{"formula": "near-interfacial O_i defect in the SiO2-on-4H-SiC(11-20) structure", "case": "7.4 Å into the 4H-SiC from interface 2, bonded to 1 C + 2 Si at charge +2, bonded to 4 Si at charge -2", "xc": "HISS", "remark": "one site in one model; the same calculation in HSE06 missed its lab check", "disproportionation energy U_eff for 2 D^q → D^(q+1) + D^(q−1), q = +1 [eV]": 0.89, "disproportionation energy U_eff for 2 D^q → D^(q+1) + D^(q−1), q = 0 [eV]": 3.40}
{"formula": "V_Si near the SiO2/Si(111) interface", "case": "1.5 Å into the Si from interface 2, at a site bonded to 4 Si", "xc": "HISS", "remark": "one site in one model; the defect moves or rebonds away from this site; includes a wider rearrangement of the stack; the same calculation in HSE06 missed its lab check", "disproportionation energy U_eff for 2 D^q → D^(q+1) + D^(q−1), q = +1 [eV]": 0.53}
{"formula": "an As vacancy near the interface of HfO2 on GaAs(110)", "case": "3.1 Å into the GaAs from interface 1, the upper (110) face of GaAs against HfO2, at a site bonded to 4 Ga", "xc": "TASK", "remark": "one site in one model; the defect moves or rebonds away from this site; the same calculation in HSE06 missed its lab check", "disproportionation energy U_eff for 2 D^q → D^(q+1) + D^(q−1), q = 0 [eV]": -0.41, "disproportionation energy U_eff for 2 D^q → D^(q+1) + D^(q−1), q = -1 [eV]": 1.13}
{"formula": "Si-site Ga near the a-SiO2/a-InGaZnO4 interface", "case": "1.8 Å into the amorphous SiO2 from interface 2, at a site bonded to 4 O", "xc": "HSE06", "remark": "one site in one model; involves a charge at which the stack's own anions bond to each other; not converged with the cell's size; this method missed its lab check", "disproportionation energy U_eff for 2 D^q → D^(q+1) + D^(q−1), q = 0 [eV]": -0.11}
{"formula": "Si vacancy close to the SiO2/strained Si0.75Ge0.25(110) interface (in-plane lattice constant of Si)", "case": "2.9 Å into the Si0.75Ge0.25 from interface 1, at a site bonded to 2 Ge + 2 Si", "xc": "r2SCAN", "remark": "one site in one model; includes a wider rearrangement of the stack; the carrier is trapped on other atoms nearby; its rebonding leaves an atom further out short of a bond; not converged with the cell's size; the same calculation in HSE06 missed its lab check", "disproportionation energy U_eff for 2 D^q → D^(q+1) + D^(q−1), q = 0 [eV]": 0.89, "disproportionation energy U_eff for 2 D^q → D^(q+1) + D^(q−1), q = -1 [eV]": -0.09}